Computed values

tetragonal VAl3 (vanadium trialuminide) in I4/mmm (D022 structure, [100] tensile loading, all other stress components relaxed to zero) was studied in PBEsol (remark: past the first instability in r2SCAN), where its true stress in tension at 13.8% strain equals 18.4 GPa, its true stress in tension at 14.4% strain equals 18.2 GPa and its true stress in tension at 15% strain equals 16.6 GPa.
Ordered Ga-for-Cu substitution (1 per 16 Cu sites) in Cu (copper) in Fm-3m (Cu15Ga (neutral, Im-3m), loaded in tension along [110] with the transverse and shear stresses relaxed) was studied in RPBE, where its true stress in tension at 1% strain equals 1.14 GPa, its true stress in tension at 2.5% strain equals 2.46 GPa, its true stress in tension at 5% strain equals 3.75 GPa, its true stress in tension at 6.2% strain equals 4.08 GPa, its true stress in tension at 7.5% strain equals 4.20 GPa and its true stress in tension at 8.8% strain equals 4.08 GPa.